Calculated properties

According to HSE06 ΔSCF on r2SCAN+rVV10 geometries, a surface Hf atom (bonded to 6 O, and to O of the adsorbate; 1.6 Å below the adsorbate-free surface's top heavy atom) beside reacted HCOOH (split into CHO2 (on Hf) and H (on N)) on aminated monoclinic HfO2(001) with 3.8 × 10¹⁴ cm⁻² bridging NH2 and 3.8 × 10¹⁴ cm⁻² bridging OH (coverage 0.95 per nm²) (remark: its lab check passed, but had no case like this; the surface is metastable, as it has a lower form; its calibration, in a metal, may not carry over; other products may be lower; less sure for a transition metal in a compound) has an E_B(Hf 4f7/2) (adsorbate-free surface E_vac = 0, calibrated to one experimental line) of 20.89 eV. At the r2SCAN+rVV10 level, an isolated Al adatom on clean m-ZrO2(-111) (remark: this method missed its lab check on metal adatoms) shows an adatom adsorption energy, E_ads = E(slab+atom) − E(slab) − E(atom) of -2.580 eV. At the HSE06 level, a complex of a Ga dopant on a Sn site and a Ta dopant on a Sn site (GaSn–TaSn) in cassiterite (O2Sn) (charge +1, spin 1/2, about Cs symmetry, nucleus: Sn with 6 O at 2.06 to 2.07 Å, 4.66 Å from the atom with the most spin) shows a N↑ − N↓ in the atom's Voronoi cell of 0.000 electrons. At the level of a mean-field microkinetic model on r2SCAN+rVV10//rev-vdW-DF2 (worse than guessing on published processes), the thermal ALD cycle WCl6 / purge / Zn(C2H5)2 / purge for W on W(110) (doses: 10 Pa for 2 s then 100 Pa for 10 s, with 5 s purges) (remark: this model missed its lab check; no growth of W, with solid C favoured; that may be false, as this functional puts deposition too far uphill; the outcome rests on a by-product's vapour pressure, which is very unsure) shows a net growth per cycle (GPC) of W at 200 °C of 0.00 atoms/nm². At the r2SCAN+rVV10 on rev-vdW-DF2 geometries level, an ordered monolayer of the carboxylic acid C19H38O2 (R-COOH → RCOO* + ½ H2, R = octadecyl) on bare Co(0001) substrate (3.81 molecules per nm², 1 per cell) (remark: not checked against measurements) shows an average reaction energy per adsorbate (uncoated surface and gas as reference, negative = favourable) of -2.54 eV and a work function of the bare surface of 5.11 eV. At the PBEsol level, the surface step with line direction [001] on the (110) plane of Si2W (C11b structure, unreconstructed, one layer high) (remark: not checked against measurements; fitted to a few narrow terraces) shows a step interaction parameter A (E_int/L = A/w² for step length L and terrace width w) of 816 meV Å. At the LAK on r2SCAN geometries level, a Ga atom (neighbours O at 1.80, 1.80, 1.84 and 1.88 Å; nearest metal Ga at 2.92 Å; 2.58 Å from the defect) at interstitial H (charge +1; as a hydroxyl; nearest metals In at 2.5 Å, Ga at 2.6 Å, Zn at 2.6 Å, In at 2.6 Å and In at 2.7 Å) in amorphous In-Ga-Zn-O (In:Ga:Zn = 3:1:1) (remark: such values missed their lab check; a learned potential made the glass) shows a ⁷¹Ga QCC (C_Q) of -26.6 MHz and a quadrupole asymmetry parameter η of 0.65. At the r2SCAN level, Zr on Ga's site next to a vacancy of Ga in β-Ga2O3 [C2/m] (on the Ga site with 4 O neighbours at a mean 1.84 Å and the Ga site with 6 O neighbours at a mean 2.00 Å, net spin 1 μB at charge -1 and 0 μB at charge -2, in a metastable form at charge -1 and -2) (remark: one charge is never the lowest (negative U); the host also self-traps holes; such energies were too low in their lab check) shows an E_em for hole capture at q = -2 (vertical, if radiative) of 0.42 eV and a Franck-Condon photoionization energy for hole release from charge -1 of 2.40 eV. According to transition-state theory with Eckart tunneling on r2SCAN-D4//ωB97X-D3(BJ), the gas-phase protolysis Cu(dmap)2 + N2H4 → Cu(NH2NH)(dmap) + Hdmap (Hdmap: 1-dimethylamino-2-propanol, dmap: 1-dimethylamino-2-propoxide) (remark: the same calculation in ωB97M-V missed its lab check on rates) has a log10 of the bimolecular rate constant in cm³/(molecule·s) at 100 °C (high-pressure limit) of -19.5, a log10 of the bimolecular rate constant in cm³/(molecule·s) at 200 °C (high-pressure limit) of -17.9, a log10 of the bimolecular rate constant in cm³/(molecule·s) at 300 °C (high-pressure limit) of -17.3 and a log10 of the bimolecular rate constant in cm³/(molecule·s) at 400 °C (high-pressure limit) of -16.9. At the rev-vdW-DF2 level, the elementary step N2H4* → NH2NH* + H* on CH2CHCHCH2-covered Ru(0001) with 2.0 preadsorbed CH2CHCHCH2 per nm² (1.02 nm² cell) (remark: this method missed its lab check on clean surfaces' barriers) shows an E_a from the adsorbed reactant of 0.80 eV, an activation energy of the reverse reaction from the separately adsorbed products of 1.58 eV and a ΔΔE_TS (covered − clean, each vs. gas phase) of 0.47 eV. According to rev-vdW-DF2, Ru_4 on clean GaN(10-10) (lowest form found, unreacted with the surface) (remark: the same calculation in r2SCAN+rVV10 missed its lab check; the intact adatom is only metastable; a larger cell may hold a lower, longer shape) has a cluster binding energy per atom vs. separated adatoms on the surface (positive = bound) of 1.60 eV and an energy to remove one atom from the cluster as an isolated adatom of 2.94 eV. At the PBEsol level, 2D Si2SSe (SnS prototype), top Si+S, bottom Si+Se (in a form with no polar shift, on the polar form's lattice) (remark: not checked against measurements; the gap closes away from the polar form, so it's sensitive to the k-mesh; the gap closes, so it's sensitive to the k-mesh) shows a total energy with respect to the polar structure of 412.12 meV per 4-atom cell. At the HSE06 on r2SCAN geometries level, an O atom (bonded to 2 In and 2 Zn; 2.68 Å from the defect) at an O vacancy holding two H (charge 0; as two H on metals; the missing O was bonded to 1 Ga and 3 Zn; nearest metals Zn at 1.9 Å, Zn at 2.0 Å, Zn at 2.5 Å, Ga at 3.2 Å and Zn at 3.3 Å) in amorphous In-Ga-Zn-O (In:Ga:Zn = 2:1:3) (remark: such values missed their lab check; a learned potential made the glass) shows a C_Q (e²qQ/h) of ¹⁷O of 3.30 MHz. According to rev-vdW-DF2, dissociation of adsorbed Al(dmap)(CH3) into adsorbed Al(CH3) and adsorbed dmap on Al-terminated Ni2Al3(10-11) (dmap: 1-dimethylamino-2-propoxide) (remark: DFT didn't follow the whole path) has a d_TS(Al-N), breaking bond of 2.17 Å, a TS imaginary mode frequency with a frozen slab (absolute value) of 43 cm-1 and a ΔE_ZPE‡ for the forward reaction of -0.03 eV. According to BEEF-vdW on rescaled rev-vdW-DF2 geometries, inward N diffusion at stepped Ir(211) (the most weakly bound atom of an adsorbed layer of 9.6 N atoms/nm² (7 per cell), with the others left on the surface, from its most stable site up to 2.15 Å deep to that 2.15 to 4.3 Å deep) (remark: not checked against measurements) has an overall electronic energy barrier (w/o ZPVE) of 1.70 eV. At the binary-encounter-Bethe (BEB) theory on G0W0 levels//ωB97X-D3(BJ) level, gaseous HfH2 (name: hafnium dihydride) (remark: not checked against measurements; spin-contaminated) shows an electron-impact ionisation rate coefficient for Maxwellian electrons at kT = 2 eV of 1.2e-15 m³/s, an electron-impact ionisation rate coefficient for Maxwellian electrons at kT = 3 eV of 5.9e-15 m³/s, an electron-impact ionisation rate coefficient for Maxwellian electrons at kT = 5 eV of 2.4e-14 m³/s and an electron-impact ionisation rate coefficient for Maxwellian electrons at kT = 10 eV of 8.2e-14 m³/s. According to spin-polarized r2SCAN+rVV10 on geometries relaxed without spin, the SrVO3(001)/wz-GaN(0001)/SrVO3(001) heterostructure in short circuit with VO2 electrode termination at both interfaces (8 cation planes thick, cubic perovskite SrVO3 strained to fit the film, abrupt single-domain model) (remark: the same calculation in r2SCAN+rVV10 missed its lab check; an electrode reconstructed; sensitive to spin; a band edge is near the Fermi level in r2SCAN+rVV10, so carriers may spill into the film; includes any change in the interface's bonding) has a ΔΦ_B for electrons (P away from electrode − P toward electrode) of 1.99 eV. According to HSE06, a Ba dopant on an Y site (BaY) in YAG (Al5O12Y3) (with the pure elements as reservoirs) (remark: a lower state may be missing; a hybrid suits this metal reservoir poorly; not checked against measurements) has a formation energy for E_F in the middle of the band gap of 4.73 eV, a preferred defect charge q with the electron chemical potential at mid-gap of -1 e, a formation energy at the VBM for charge state +1 of 6.25 eV, a formation energy at the VBM for charge state 0 of 6.89 eV and a formation energy at the VBM for charge state -1 of 7.87 eV. According to LAK on r2SCAN geometries, a Zn atom (neighbours O at 1.90, 1.98 and 1.98 Å; H at 1.67 Å; nearest metal Zn at 2.82 Å; 1.67 Å from the defect) at an O vacancy holding one H (charge +1; as H on metal; the missing O was bonded to 1 In and 3 Zn; nearest metals Zn at 1.8 Å, In at 2.1 Å, Zn at 2.5 Å, Zn at 2.6 Å and Zn at 2.9 Å) in a-InZnO (In:Zn = 1:3) (remark: such values missed their lab check; a learned potential made the glass) has a nuclear quadrupole coupling constant C_Q of ⁶⁷Zn of -14.2 MHz and a quadrupole asymmetry parameter η of 0.84. According to optB88-vdW//rev-vdW-DF2, the dissociation of Si3H8* into SiH3SiH2SiH2* and H* on the Si-terminated C54 TiSi2(111) surface precovered with 15.4 F atoms/nm² (1.36 nm² cell) (remark: the same calculation in rev-vdW-DF2 missed its lab check on clean surfaces' barriers; the layer has a lower arrangement that the search missed; the surface itself rearranges; counts from the reactant's rearranged layer; may include a further rebuilding of the surface; it binds differently on the clean surface) has a ΔΔE_TS (covered − clean, each vs. gas phase) of 1.45 eV. According to HISS, a P dopant on an O site (PO) in wurtzite OZn [P6_3mc, No. 186] (net spin 0 μB at charge +7 and 1 μB at charge +6) (remark: it has rearranged away from the named sites; the same atoms are lower as another defect; an unsure charge correction; from an extrapolated curve; such values missed their lab check) has a Franck–Condon shift d_FC in charge state +6, from the geometry of charge state +7 of 1.29 eV. At the rev-vdW-DF2 level, the reaction TiI4* + SiI3* → TiI3* + SiI4* on Si-terminated TiSi(210) (axes b < c < a) (remark: this method missed its lab check; an adsorbate has partly split; further bonds break past the saddle) shows an E_TS − E_IS, with the reactants adsorbed separately as the initial state of 0.43 eV. At the r2SCAN with a full core hole level, an O atom (of a hydroxyl; neighbours In at 2.10 Å (which has 4 O), In at 2.29 Å (6 O), In at 2.38 Å (6 O); H at 1.002 Å; 1.0 Å from the defect) at interstitial H (charge +1; as a hydroxyl; nearest metals In at 2.5 Å, In at 2.7 Å, In at 2.8 Å, In at 2.8 Å and In at 2.9 Å) in a-InZnO (In:Zn = 5:1) (1 eV broadening, energy scale calibrated to ZnO's measured peak) (remark: not checked against measurements; a learned potential made the glass) shows an O K-edge XANES peak height (absolute cross section, peak 1 of 2) of 0.73 Mb and an O K-edge absorption cross section at the 2nd of 2 peaks of 1.48 Mb. According to r2SCAN+rVV10, antipolar orthorhombic (Pbca) HfO2 with Y on 6.25% of the cation sites and Mo on 3.12% of the cation sites (stress-free, one quasi-random Hf29Y2MoO64 cell) has a mean Bader charge on Y atoms of 2.25 e, a mean Bader charge on Hf atoms of 2.73 e, a mean Bader charge on Mo atoms of 2.85 e and a mean Bader charge on O atoms of -1.35 e. According to collision-limit rate theory on ωB97M-V//ωB97X-D3(BJ), the gas-phase ligand exchange TaH2Cl3 + BH3 → TaH3Cl2 + BH2Cl (remark: not checked against measurements; no saddle was found, and the real rate may be far lower; the pair may be trapped as a complex) has an upper limit to log₁₀ k at 100 °C (high-pressure limit, k in cm³ molecule⁻¹ s⁻¹) of -14.7, an upper limit to log₁₀ k at 200 °C (high-pressure limit, k in cm³ molecule⁻¹ s⁻¹) of -13.3, an upper limit to log₁₀ k at 300 °C (high-pressure limit, k in cm³ molecule⁻¹ s⁻¹) of -12.3 and an upper limit to log₁₀ k at 400 °C (high-pressure limit, k in cm³ molecule⁻¹ s⁻¹) of -11.6. At the RPBE//r2SCAN+rVV10 level, the reaction Hf* + 4 F* + Hdmae(g) → Hf vacancy + HfF3(dmae)(g) + HF(g) (dmae = 2-dimethylaminoethoxide) at a top Hf atom (originally bonded to 6 F; already out on the surface, 6.3 Å from its lattice site) on F-terminated m-HfO2(-111) (18.3 F nm⁻²) (in a rebuilt form of the surface, 1.31 nm² cell) (remark: r2SCAN+rVV10 missed its lab check on which materials etch; the surface has many rebuilt forms, and lower ones may exist; the surface is metastable, as it has a lower form) shows a total reaction energy per atom removed of 1.04 eV. At the harmonic transition-state theory on r2SCAN+rVV10//rev-vdW-DF2 level, the reaction NiCl2* → NiCl* + Cl* on Al/Ni-terminated NiAl(110) precovered with 3.2 CH3CH(CH2)CH3 per nm² (0.94 nm² cell) (remark: the same calculation in rev-vdW-DF2 missed its lab check on clean surfaces' barriers; it may split as it lands) shows a lg(k_fwd/s⁻¹) at 200 °C of 9.8, a lg(k_fwd/s⁻¹) at 300 °C of 10.4 and a lg(k_fwd/s⁻¹) at 400 °C of 10.8. According to PBEsol, Al2Pt [Fm-3m, No. 225] (fluorite-type structure, under a constant hydrostatic pressure of 8 GPa, in tension along [100], other stresses relaxed, stress and strain counted from the hydrostatic state) (remark: not checked against measurements; in r2SCAN an instability sets in before the peak) has a theoretical tensile strength, taken at the first true-stress peak of 46.0 GPa and an engineering tensile strain at peak stress of 55 %. According to PBEsol, S diffusion along the Σ19 (331)[1-10] symmetric tilt grain boundary in fcc Cu (remark: the same calculation in r2SCAN missed its lab check) has a segregation energy from the energetically most favorable site in bulk copper (negative if exothermic) of -0.63 eV. According to r2SCAN ΔSCF on r2SCAN+rVV10 geometries, a C atom (in C16H41N4Nb; bonded to 2 H, N and C; C-N 1.46 Å, C-C 1.53 Å; one of 5 alike) of reacted Nb(NtBu)(NEt2)3 (turned into C16H41N4Nb (with H2 from the slab, on O)) on α-cristobalite SiO2(101) with 4.9 single silanols per nm² (coverage 0.61 per nm²) (remark: not checked against measurements; other products may be lower) has a core-level C 1s binding-energy shift (relative to C bonded to 2 H, N and C in gaseous Nb(NtBu)(NEt2)3, a mean over 6 such atoms) of 0.75 eV, an initial-state part of the C 1s shift (relative to C bonded to 2 H, N and C in gaseous Nb(NtBu)(NEt2)3, a mean over 6 such atoms) of 1.30 eV and a final-state (screening) part of the C 1s shift (relative to C bonded to 2 H, N and C in gaseous Nb(NtBu)(NEt2)3, a mean over 6 such atoms) of -0.55 eV. At the RPBE//r2SCAN+rVV10 level, the reaction Al* + 3 F* + DME(g) → AlF3(DME)(g) (DME = 1,2-dimethoxyethane) at the added Al atom (originally bonded to 5 F) on α-AlF3(01-12) with one added AlF3 unit (1.92 nm² cell) (remark: not checked against measurements) shows a total reaction energy per atom removed of 0.91 eV. At the r2SCAN level, a complex of a vanadium dopant on a Si site and interstitial C in 4H-CSi [P6_3mc, No. 186] (4H polytype, charge +3, Cs symmetry, local vibrational mode: the 4th highest of 4, mostly of atoms other than the defect's C, in a phonon gap) shows a proportion of the vibrational mode's kinetic energy localised on one carbon atom 1.41 Å from the defect's carbon of 0.49, a kinetic energy distribution (KED) fraction for one silicon atom in the vicinity of the defect of 0.07 and a fractional contribution of the defect's carbon atom to the kinetic energy of the mode of 0.02.